With MACE-MPA-0 (machine-learned potential), we obtain for In₅O₈Sr (F4̄3m) a lowest Γ-point phonon frequency excluding acoustic modes (imaginary reported as negative) of 88.23 cm-1. Calculations on CaCl₆KNaSr (R3) with MACE-MPA-0 (machine-learned potential) yield a lowest Γ-point phonon frequency excluding acoustic modes (imaginary reported as negative) of 64.77 cm-1. Calculations on Al₃GaOs₂ (C2) with GGA-PBEsol yield a lowest Γ-point phonon frequency excluding acoustic modes (imaginary reported as negative) of 117.3 cm-1. With HSE06+D3, we obtain for SnF₄ (stannic fluoride) (C2/c) (pressurized to 3 GPa) a lowest Γ-point phonon frequency excluding acoustic modes (imaginary reported as negative) of 124.0 cm-1. Calculations on Br₆GeSr (Fm3̄m) with rev-vdW-DF2 yield a lowest Γ-point phonon frequency excluding acoustic modes (imaginary reported as negative) of -44.39 cm-1. Calculations on SrIrPdO6 (P312) with PET-OMat-S (machine-learned potential) yield a lowest Γ-point phonon frequency excluding acoustic modes (imaginary reported as negative) of 115.4 cm-1. Calculations on Co₂MgO₃ (Cmmm) with PET-OMat-S (machine-learned potential) yield a lowest Γ-point phonon frequency excluding acoustic modes (imaginary reported as negative) of -250.1 cm-1. Calculations on MoO₁₂W₃ (Pmm2) with SevenNet-l3i5 (machine-learned potential) yield a lowest Γ-point phonon frequency excluding acoustic modes (imaginary reported as negative) of -60.90 cm-1. Calculations on Fe₂Ni₂Pt₃ (R3m) with EAM (force field) yield a lowest Γ-point phonon frequency excluding acoustic modes (imaginary reported as negative) of 35.24 cm-1. With r2SCAN meta-GGA, we obtain for AgAu₅Pd₆ (P2/m) a lowest Γ-point phonon frequency excluding acoustic modes (imaginary reported as negative) of 62.11 cm-1. With DFT-LDA, we obtain for MnFeGe (Pmmn) a lowest Γ-point phonon frequency excluding acoustic modes (imaginary reported as negative) of 93.19 cm-1. With PET-MAD-S 1.6 (machine-learned potential), we obtain for AgBi₂F₈ (C2/m) a lowest Γ-point phonon frequency excluding acoustic modes (imaginary reported as negative) of 51.72 cm-1. With EAM (force field), we obtain for Mg2PdCu3 (R-3m) a lowest Γ-point phonon frequency excluding acoustic modes (imaginary reported as negative) of 61.13 cm-1. Calculations on GeSi4C4Sn (Cm) with PET-MAD-S 1.6 (machine-learned potential) yield a lowest Γ-point phonon frequency excluding acoustic modes (imaginary reported as negative) of 112.3 cm-1. With SevenNet-0 (machine-learned potential), we obtain for MnRh2In (P4/mmm) (-2% biaxial strain in the (001) plane) a lowest Γ-point phonon frequency excluding acoustic modes (imaginary reported as negative) of 109.7 cm-1. With MACE-MPA-0 (machine-learned potential), we obtain for AgCdHgS₄Si (I4̄) (remark: doubtful: it relaxed to a cell whose proportions differ from the given one's by over 8%) a lowest Γ-point phonon frequency excluding acoustic modes (imaginary reported as negative) of 27.06 cm-1. Calculations on FGaSe (P6₃mc) with GGA-PBEsol yield a lowest Γ-point phonon frequency excluding acoustic modes (imaginary reported as negative) of -48.15 cm-1. With PET-OMat-S (machine-learned potential), we obtain for CdGeSe₄Sr (Ama2) a lowest Γ-point phonon frequency excluding acoustic modes (imaginary reported as negative) of 31.89 cm-1. Calculations on PdPtTi₂ (Pm) with MACE-MPA-0 (machine-learned potential) (remark: doubtful) yield a lowest Γ-point phonon frequency excluding acoustic modes (imaginary reported as negative) of 73.76 cm-1. Calculations on C₁₂H₁₁Cl₃CoN₆ (P1̄) with r2SCAN+D3(BJ) yield a lowest Γ-point phonon frequency excluding acoustic modes (imaginary reported as negative) of 21.70 cm-1. Calculations on Al₃S₄ (Fd3̄m) with MACE-MPA-0 (machine-learned potential) yield a lowest Γ-point phonon frequency excluding acoustic modes (imaginary reported as negative) of 133.0 cm-1. With GGA-PBEsol, we obtain for Co₂GaNi (P4/mmm) a lowest Γ-point phonon frequency excluding acoustic modes (imaginary reported as negative) of 164.7 cm-1. Calculations on In4AlP2Sb3 (Imm2) with GGA-PBEsol yield a lowest Γ-point phonon frequency excluding acoustic modes (imaginary reported as negative) of 29.77 cm-1. With PET-OMat-S (machine-learned potential), we obtain for Al₃Fe₂Pt (P4/mmm) a lowest Γ-point phonon frequency excluding acoustic modes (imaginary reported as negative) of 103.8 cm-1.